DFT results

[HSE06+D3(BJ)] an O dangling bond (backed by two Al) with added H near the interface of amorphous Al2O3 on monolayer WSe2, 1.5 Å into the amorphous Al2O3 from interface 1 (remark: one site in one model; a lower structure may be missing; not checked against measurements): binding energy (positive if bound) relative to interstitial H 4.8 Å into the amorphous Al2O3 (Fermi level at the VBM of monolayer WSe2) = 1.92 eV, binding energy (positive if bound) relative to interstitial H 4.8 Å into the amorphous Al2O3 (Fermi level at mid-gap of monolayer WSe2) = 1.92 eV, binding energy (positive if bound) relative to interstitial H 4.8 Å into the amorphous Al2O3 (Fermi level at the CBM of monolayer WSe2) = 1.54 eV